First-principles data

According to TM, neutral palladium on the indium site in PdCu2In in P4/mmm (32-atom cell, chemical potentials of the pure elements) (remark: doubtful: it includes the strain energy of another functional's geometry) has a formation energy of 0.18 eV.

At the rev-vdW-DF2 level, InAl2Ga3Se5S in Cm shows a theoretical band gap of 1.05 eV.

According to HSE03+SOC, the (11-20) surface of WMo2CrN4 in P-6m2 (7.0 Å film) has a D(E) averaged from about 0.2 eV below to about 0.2 eV above E_F of 0.322 states/eV per atom.

At the r2SCAN+rVV10+SOC level, Sr2Au3ZnGa4 in P-4m2 shows a D(E) averaged from about 0.4 eV below to about 0.4 eV above E_F of 0.423 states/eV per atom.